First-principles data

monoclinic zirconia, Ge_Zr–Ta_Zr, charge 0, spin 1/2, about C1 symmetry, nucleus: Zr with 7 O at 2.05 to 2.28 Å, 3.65 Å from the atom with the most spin
functional: PBEsol on HSE06 geometries
remark: not checked against measurements; this charge is never the stable one
quadrupole interaction constant eQV_zz/h for zirconium-91: -19.8 MHz